Simulation summary

Task: estimate the r2SCAN result for He bound to the Rh vacancy in cubic AlRh in Pm-3m, no. 221 (He coordinated by 8 Al and 6 Rh).
Answer: shortest He-Al interatomic distance 2.52 angstrom, shortest He-Rh interatomic distance 3.02 angstrom and off-center displacement of He from the vacancy at the nearest ideal Rh site 0.00 angstrom